Simulation summary

With LDA, we obtain for Ta3WSi4As4 in P4mm a bulk elastic modulus of 186 GPa.
With r2SCAN, we obtain for Mn2Co8Ir10B in R3m a maximum local magnetic moment of 3.37 μB, a saturation magnetization of 0.00 T, a spin polarization ratio at the Fermi energy (absolute value) of 0.00 % and a ferromagnetic stabilization energy relative to the lowest competing magnetic order of -43 meV per magnetic atom.
With HSE06, we obtain for Ca3PbS4 in I-43m a computed lowest direct bandgap of 3.61 eV and a computed band gap in the presence of spin-orbit coupling of 3.04 eV.
With r2SCAN+rVV10, we obtain for LiCuCdSiSe4 in P2_1/c a mean atomic volume of 23.8 Å^3/atom.
With r2SCAN+rVV10, we obtain for ordered GeTe0.875Se0.125 in R3m a shear modulus of elasticity of 28 GPa and a modulus of elasticity of 66 GPa.
Calculations on ordered ZnSnSb0.5P1.5 in C2 with HSE06 yield a computed bandgap of 1.06 eV.
With r2SCAN, we obtain for CoAl6 in Cmcm a magnetic moment of 0.00 μB/atom.
Calculations on Bi16Se3 in R-3m with r2SCAN+D4 yield a ρ of 9.09 g/cm³, a ΔE vs. competing phases of 13 meV atom⁻¹ and a N(EF) of 0.14 per eV per atom.
Calculations on the HfNb4C3NH(103) surface in Cm with r2SCAN yield a surface energy of 1.79 J/m².
Calculations on CaCu2O4 in I-42d with r2SCAN yield a computed bandgap of 1.46 eV.
With r2SCAN+rVV10, we obtain for SrSn2O3 in Pcca a ρ of 4.60 g/cm³, a ΔE vs. competing phases of 139 meV atom⁻¹ and a crystal binding energy relative to isolated atoms of 4.90 eV atom⁻¹.
With r2SCAN, we obtain for CaCoGe3 in Pm-3n a ρ of 6.19 g/cm³, a ΔE vs. competing phases of 50 meV atom⁻¹, a crystal binding energy relative to isolated atoms of 4.02 eV atom⁻¹ and a N(EF) of 0.29 per eV per atom.